DFT results

| Formula | Space group | Case | Theory | Remark | Result | measured |
|---|---|---|---|---|---|---|
| FeCuN | P4/nmm | at 12 GPa | r2SCAN+SOC | - | magnetic moment 1.13 μ_B/atom | - |
| MgH4O2Br2 | C2/m | - | DFT-HSE06 | - | calculated band gap 5.86 eV | - |
| Ba2Bi2O5 | P2_1/c | - | DFT-HSE06 | - | lowest optical-branch frequency at the BZ center (negative for an imaginary mode) 41.02 cm⁻¹ | - |
| MgHg2BeTe4 | P-4m2 | - | DFT-HSE06 | - | calculated Eg^dir 1.405 eV | - |
| AsF3 | Cmcm | - | rVV10 | doubtful: it relaxed to a cell whose proportions differ from the given one's by over 8% | lowest optical-branch frequency at the BZ center (negative for an imaginary mode) -250.4 cm⁻¹ | - |
| Pd4Zn2GaSn | P4/mmm | - | DFT-r2SCAN | - | enthalpy of formation -0.53 eV per atom | - |
| ScZrIr2 | Fm-3m | - | DFT-HSE06 | doubtful: it includes the strain energy of another functional's geometry | enthalpy of formation -1.06 eV per atom | - |
| ScIrFeGa | F-43m | - | MACE-MPA-0 (machine-learned potential) | - | vL (polycrystal) 4.825 km s⁻¹; transverse sound velocity vt of the polycrystalline aggregate 2.597 km s⁻¹; Debye temperature from elastic wave velocities 351.2 K | - |
| CaY2SnO6 | R3 | - | DFT-r2SCAN | - | atomic volume 13.9 Å³/atom | - |
| ordered CsBa0.25Sr0.75Bi | I-42m | - | DFT-PBEsol | - | calculated band gap 0.70 eV | - |
| TaCu3 | Pm-3m | - | DFT-HSE06 | - | atomic volume 13.8 Å³/atom | - |
| AuNO2F6 | P2/m | P = 1.5 GPa | r2SCAN+D3(BJ) | - | lowest optical-branch frequency at the BZ center (negative for an imaginary mode) 55.06 cm⁻¹ | - |
| AuPdIn2 | Pm | - | r2SCAN+SOC | doubtful: it includes the strain energy of another functional's geometry | enthalpy of formation -0.37 eV per atom | - |
| La5YO9 | P31m | - | DFT-HSE06 | - | cell parameter a 6.717 Å; unit-cell edge length c 6.082 Å; ρ 6.480 g/cc; mean nearest-neighbour distance 2.367 Å | - |
| BaCa2Y | P4/mmm | - | DFT-HSE06 | - | enthalpy of formation 0.12 eV per atom | - |
| HfZrTiTe6 | P3m1 | - | DFT-r2SCAN | doubtful: it includes the strain energy of another functional's geometry | enthalpy of formation -0.95 eV per atom | - |
| rhombohedral BaTiO3 | - | P = 8 GPa | DFT-HSE06 | - | calculated Eg^dir 3.470 eV | BaTiO3 (P4mm) at ambient pressure: smallest direct gap = 3.05 eV (298 K, optical absorption) |
| CaAgMgSi2 | I-4m2 | - | DFT-HSE06 | - | atomic volume 20.0 Å³/atom | - |
| CsRbTeF6 | P3 | - | DFT-PBEsol | - | atomic volume 18.8 Å³/atom | - |
| Zr2LiAu | P4/mmm | at the lattice parameters of Zr2PdAu | PBEsol+SOC | - | D(E) averaged from about 0.2 eV below to about 0.2 eV above EF 0.974 states/eV per atom; mean Fermi velocity ⟨vF⟩ 3.736 10⁵ m/s | - |
| Rb2AgInI4 | P2/m | - | SCAN+rVV10 | - | mh* (harmonic average over directions) 0.990 mₑ | - |
| ordered YTa0.5Nb0.5Si | P-4m2 | - | OFR2 | - | calculated band gap 0.00 eV | - |
| SrMg5As4 | P-3m1 | - | DFT (LDA) | - | mh* (harmonic average over directions) 0.202 mₑ | - |
| SrPt2ZnAl | I-4m2 | - | LAK | - | enthalpy of formation -0.93 eV per atom | - |